Calculated properties

The cobalt interstitial in α-GeTe was studied in DFT-HSE06 (remark: this charge state isn't settled), where its distance from the Co atom to its nearest neighbour, Ge (charge +1) equals 2.62 Å.

The cobalt interstitial in Ge-I was studied in DFT-HSE06 (remark: this charge state isn't settled), where its distance from the Co atom to its nearest neighbour, Ge (charge +1) equals 2.47 Å.